First-principles data

According to r2SCAN meta-GGA, La₃Re₃O₁₁ in Pn-3 (along: 1 0 0) has an ideal tensile strength along ⟨100⟩ of 19.5 GPa and an ε at σ_max in tension of 15 %. At the r2SCAN meta-GGA level, PaOs₃B in Pm-3m (along: 1 0 0) shows an ideal tensile strength along ⟨100⟩ of 46.7 GPa and an ε at σ_max in tension of 20 %.